Calculated properties

crystal	symmetry	system	method	result
GeTiO<sub>4</sub>	P2<sub>1</sub>/c	-	r²SCAN	frequency of the lowest Γ-point optical mode (negative values denote imaginary frequencies) 67.09 cm-1; direction-averaged lattice contribution to the thermal conductivity at 300 K 9.228 W/m-K; average κ<sub>L</sub> at 300 K (isotopically pure) 9.310 W/m-K
Ru<sub>2</sub>NiAl<sub>3</sub>	P-3m1	+4.5% biaxial strain in the (0001) plane	HSE06	frequency of the lowest Γ-point optical mode (negative values denote imaginary frequencies) 167.8 cm-1